{"compound": "Ta₄CN₃", "space_group": "Cmm2", "method": "DFT-HSE06", "density of states within about 0.2 eV of the Fermi level [states/eV per atom]": 0.367}